Formula	Symmetry	System	Theory	Work function [eV]
Fe11Si	Cmmm	(010) surface, 11.8 Å film	DFT (PBEsol)	5.16
W7Co6	R-3m	(10-11) surface, 8.1 Å film	HSE06 hybrid DFT	4.73
(110) ZrRhAu surface	I4mm, no. 107	12.1 Å thick film	r2SCAN+SOC	4.26
LaCoO3	Pnma	(100) surface, 10.6 Å film	r2SCAN meta-GGA	5.01